Calculated properties

a-InGaZnO4 containing one V_O (cooling rate = 270 K/ps), O-site coordination 1 In + 1 Ga + 2 Zn, mean of 5 sites by HSE06 (remark: a learned potential made the glass; not checked against measurements; the RPA puts such levels lower in energy; some of its traps are shallow in r2SCAN, and may ionise in a larger cell) -> thermodynamic transition level ε(+2/0) measured downwards from the CBM, after any downhill hop in each charge state -0.12 eV